Calculated properties

cubic InP(1 1 0) surface in #216, 10.5 Å film / PBE+D3 / IP: 5.2 eV [lab value: ionisation energy = 5.69 eV (zincblende, (110) face, 300 K, photoemission)]
rhombohedral Bi in R-3m, (0001) surface, 3.9 Å film / WC / IP: 4.3 eV
GaNbS<sub>2</sub>Se<sub>2</sub> in #6, atomically thin sheet, 2 layers / r2SCAN+D3(BJ) (remark: doubtful) / IP: 5.5 eV
ordered Hg<sub>0.25</sub>Mg<sub>0.75</sub>S<sub>0.75</sub>Se<sub>0.25</sub>(11-20) surface in #156, 10.3 Å film / HSE03 / IP: 6.4 eV
cinnabar HgTe(10-10) surface, 13.7 Å film / PBEsol+D3(BJ) / IP: 4.7 eV [lab value: HgTe (F-43m): ionisation energy = 5.5 eV (photoelectric threshold)]
alpha-HfNBr, atomically thin sheet, 2 layers / rVV10 / IP: 6.2 eV
ZrSiO4 in I-4m2, (100) surface, 7.4 Å film / HSE06@PBE / IP: 7.1 eV
CdSnS<sub>2</sub> in #160, atomically thin sheet, 1 layer / rev-vdW-DF2 (remark: doubtful) / IP: 6.4 eV
α-cristobalite SiO2 in P41212, (001) surface, 8.6 Å film / DFT-PBE / IP: 7.9 eV [lab value: SiO2 (amorphous): ionisation energy = 9.4 eV]
InAl2AsSb2 in Cm, (010) surface, 4.4 Å film / PBE+D4 / IP: 5.1 eV
ordered Mg<sub>0.5</sub>Cd<sub>0.5</sub>Te(11-20) surface in #156, 9.3 Å film / HSE06@PBE / IP: 6.1 eV
Zn2SSe in R3m, (11-20) surface, 3.9 Å film / DFT (LDA) / IP: 6.1 eV
ordered SnS<sub>1.5</sub>Se<sub>0.5</sub> in #6, atomically thin sheet, 3 layers / r2SCAN+rVV10 (remark: doubtful) / IP: 6.3 eV
In<sub>2</sub>GaSb<sub>3</sub>(0 1 0) surface in #44, 20.7 Å film / DFT-PBE / IP: 4.4 eV
WSSe in #160, atomically thin sheet, 1 layer / SCAN (remark: doubtful) / IP: 6.0 eV
In<sub>2</sub>NP(11-20) surface in #160, 5.7 Å film / DFT-PBEsol / IP: 5.0 eV
Hf4ZrSe10 in C2/m, sheet, 1 layer / r2SCAN+D3(BJ) / IP: 5.9 eV
Ga2TeSe, sheet / HSE06@PBE (remark: doubtful) / IP: 5.8 eV
zinc-blende Si<sub>0.5</sub>Ge<sub>0.5</sub>(1 1 0) surface, 3.9 Å film, hydrogen-capped / PBE0@PBE / IP: 5.7 eV
wurtzite ZnSe(10-10) surface in #186, 7.0 Å film / DFT-PBE / IP: 5.7 eV [lab value: ZnSe (F-43m): ionisation energy = 6.76 eV]
TiSnSe4 in Imma, (110) surface, 10.4 Å film / DFT-PBE / IP: 5.7 eV
Sn<sub>2</sub>SiGe<sub>3</sub>(0 1 0) surface in #8, 8.4 Å film, hydrogen-capped / DFT-PBEsol / IP: 4.5 eV
ordered In<sub>0.5</sub>Ga<sub>0.5</sub>S, atomically thin sheet / DFT-r2SCAN (remark: doubtful) / IP: 6.8 eV
Sb<sub>2</sub>STe<sub>2</sub> in #160, atomically thin sheet, 3 layers / PBE+D3(BJ) (remark: doubtful) / IP: 4.0 eV